First-principles data

Q: What does r2SCAN meta-GGA give for La6Mg2CO [No. 225]?
A: The electrons per atom (filled shells, O 2p) is 4.8 and the band centre from the Fermi level (filled shells, O 2p) is -4.70 eV.

Task: estimate the r2SCAN+rVV10 result for K2TlNbBr8 [No. 2].
Answer: electrons per atom (filled shells, K 3p) 6.0, band centre from the valence band top (filled shells, K 3p) -12.49 eV, electrons per atom (filled shells, Tl 6s) 1.9, band centre from the valence band top (filled shells, Tl 6s) -3.88 eV, electrons per atom (filled shells, Tl 6p) 0.8 and electrons per atom (filled shells, Nb 4d) 3.6

Task: estimate the r2SCAN meta-GGA result for Mn2VGa [No. 123].
Answer: electrons per atom (filled shells, Ga 4p) 2.8 and band centre from the Fermi level (filled shells, Ga 4p) -3.57 eV

Task: estimate the r2SCAN+rVV10 result for Dy5CoSb2 [No. 62].
Answer: electrons per atom (filled shells, Sb 5p) 3.8 and band centre from the Fermi level (filled shells, Sb 5p) -3.16 eV

Task: estimate the r2SCAN meta-GGA result for MgTiZnIn [No. 47].
Answer: electrons per atom (filled shells, Ti 3d) 3.2, band centre from the Fermi level (filled shells, Ti 3d) -1.15 eV, electrons per atom (filled shells, Zn 3d) 10, band centre from the Fermi level (filled shells, Zn 3d) -7.29 eV, electrons per atom (filled shells, In 5s) 1.4 and band centre from the Fermi level (filled shells, In 5s) -6.04 eV

Q: What does r2SCAN meta-GGA give for La2NiCu3Si4 [No. 115]?
A: The electrons per atom (filled shells, Cu 3d) is 9.7, the band centre from the Fermi level (filled shells, Cu 3d) is -3.60 eV, the electrons per atom (filled shells, Si 3p) is 3.1 and the band centre from the Fermi level (filled shells, Si 3p) is -3.21 eV.

Q: What does r2SCAN meta-GGA give for Pd2CuSn [Pmmn]?
A: The electrons per atom (filled shells, Sn 5p) is 2.8 and the band centre from the Fermi level (filled shells, Sn 5p) is -4.14 eV.

Q: What does r2SCAN+rVV10 give for TlIn3Br4 [No. 65]?
A: The electrons per atom (filled shells, Br 4p) is 5.3 and the band centre from the valence band top (filled shells, Br 4p) is -3.26 eV.

Task: estimate the r2SCAN+rVV10 result for C5H13ClN2O2 [No. 4].
Answer: electrons per atom (filled shells, C 2p) 2.7, band centre from the valence band top (filled shells, C 2p) -4.52 eV, electrons per atom (filled shells, H 1s) 0.6, band centre from the valence band top (filled shells, H 1s) -5.38 eV, electrons per atom (filled shells, O 2p) 4.7 and band centre from the valence band top (filled shells, O 2p) -2.37 eV

Q: What does r2SCAN meta-GGA give for ordered ScPtGa1.5Al0.5 [No. 8]?
A: The electrons per atom (filled shells, Ga 4p) is 2.4, the band centre from the Fermi level (filled shells, Ga 4p) is -3.42 eV, the electrons per atom (filled shells, Al 3p) is 2.3 and the band centre from the Fermi level (filled shells, Al 3p) is -3.54 eV.

Task: estimate the r2SCAN meta-GGA result for Hf2Pd9Sn [No. 123].
Answer: electrons per atom (filled shells, Hf 5d) 2.7, band centre from the Fermi level (filled shells, Hf 5d) -3.55 eV, electrons per atom (filled shells, Pd 4d) 9.3, band centre from the Fermi level (filled shells, Pd 4d) -3.42 eV, electrons per atom (filled shells, Sn 5s) 1.4 and band centre from the Fermi level (filled shells, Sn 5s) -7.88 eV

Q: What does r2SCAN+rVV10 give for monoclinic SiAs?
A: The electrons per atom (filled shells, Si 3p) is 2.6, the electrons per atom (filled shells, As 4s) is 1.7, the band centre from the valence band top (filled shells, As 4s) is -10.61 eV, the electrons per atom (filled shells, As 4p) is 3.5 and the band centre from the valence band top (filled shells, As 4p) is -3.28 eV.

Q: What does r2SCAN meta-GGA give for Pb2Ga(SeO3)2BrF2 [No. 4]?
A: The electrons per atom (filled shells, Pb 6s) is 1.9, the band centre from the valence band top (filled shells, Pb 6s) is -5.59 eV, the electrons per atom (filled shells, Pb 6p) is 0.9, the band centre from the valence band top (filled shells, Pb 6p) is -2.95 eV, the electrons per atom (filled shells, Ga 4s) is 0.5 and the band centre from the valence band top (filled shells, Ga 4s) is -7.02 eV.

Task: estimate the r2SCAN meta-GGA result for Y2Ni3RhSi4 [No. 115].
Answer: electrons per atom (filled shells, Y 4d) 2.3, band centre from the Fermi level (filled shells, Y 4d) -2.98 eV, electrons per atom (filled shells, Ni 3d) 8.9, band centre from the Fermi level (filled shells, Ni 3d) -2.57 eV, electrons per atom (filled shells, Rh 4d) 8.4 and band centre from the Fermi level (filled shells, Rh 4d) -3.45 eV

Task: estimate the r2SCAN meta-GGA result for YScInGa [No. 99].
Answer: electrons per atom (filled shells, Y 4d) 2.2, band centre from the Fermi level (filled shells, Y 4d) -2.16 eV, electrons per atom (filled shells, Sc 3d) 1.9, band centre from the Fermi level (filled shells, Sc 3d) -1.83 eV, electrons per atom (filled shells, In 5s) 1.2 and band centre from the Fermi level (filled shells, In 5s) -6.05 eV

Q: What does r2SCAN+rVV10 give for InPa2Se6 [No. 12]?
A: The electrons per atom (filled shells, Se 4p) is 4.3 and the band centre from the Fermi level (filled shells, Se 4p) is -3.08 eV.